DFT-r2SCAN predicts that a Zn atom (bonded to 4 O; 3.02 Å from the defect) at an O vacancy (charge 0; the missing O was bonded to 1 In and 3 Zn; nearest metals Zn at 1.6 Å, In at 1.6 Å, Zn at 2.3 Å, Zn at 3.0 Å and Zn at 3.1 Å) in low-density a-InGaZnO4 model with ρ = 4.75 g·cm⁻³ (remark: such values missed their lab check; a learned potential made the glass; includes a lasting rearrangement of the glass) has a quadrupole coupling C_Q of ⁶⁷Zn of -27.0 MHz and a field-gradient asymmetry η of 0.44.